At the WC level, Ca2BiNbO6 (C2/m) shows an average electron effective mass of 0.45 m_0.
According to HSE06+D3(BJ), C10H12N2 (P21/c) (under an applied pressure of 0.5 GPa) has an average electron effective mass of 1.29 m_0.
According to DFT (PBEsol), the gold cadmium lead sulfide Au2CdPbS4 (Pmn21) (remark: doubtful: the gap is so narrow that the bands may be inverted) has an average electron effective mass of 0.63 m_0.
At the r2SCAN meta-GGA level, the scandium bismuth telluride ScBiTe3 (P-1) shows an average electron effective mass of 0.84 m_0.
According to HSE06+D3(BJ), C22H12N2O2S (P-1) (under an applied pressure of 1 GPa) (remark: doubtful) has an average electron effective mass of 4.19 m_0.
At the r2SCAN meta-GGA level, the scandium bismuth gallium oxide ScBiGa2O6 (P-3) shows an average electron effective mass of 0.97 m_0.
According to DFT-LDA, R-Nb2O5 (ε_biax = -1.5% in the (100) plane) has an average electron effective mass of 0.56 m_0. When unstrained Nb2O5 (phase not stated) is measured, the electron mass is 3 m_e (density-of-states).
At the r²SCAN+rVV10 level, C28H24N2O4S4 (P-1) (under an applied pressure of 2 GPa) (remark: doubtful: the cell isn't fully relaxed) shows an average electron effective mass of 1.65 m_0.
According to vdW-DF-cx, SrO2 (C2/c) (+0.75% shear strain between [010] and [001]) (remark: doubtful: the differences between the cells may be largely numerical noise or rounding) has an average electron effective mass of 1.17 m_0.
According to vdW-DF, the lithium scandium tin oxide LiScSn2O6 (R3) has an average electron effective mass of 0.43 m_0.
According to mBJ, the gallium aluminum sulfide Ga7AlS8 (P3m1) (+2% biaxial (0001) strain at constant perpendicular cell length) has an average electron effective mass of 0.81 m_0.
At the r2SCAN meta-GGA level, GdSb2O4Cl (P4/mmm) shows an average electron effective mass of 0.29 m_0.